DFT results

With r²SCAN+rVV10, we obtain for AuCa3Sb2 [Pnma] a Vzz(Au) of 27.0 ×10²¹ V/m², a η of the EFG at Au of 0.05, an absolute value of eQV_zz/h at the gold nucleus of 357 MHz and a highest-frequency Au NQR line of 179 MHz.
Calculations on InAuSr [P-6m2] with r²SCAN yield a Vzz(Au) of 36.2 ×10²¹ V/m² and a η of the EFG at Au of 0.00.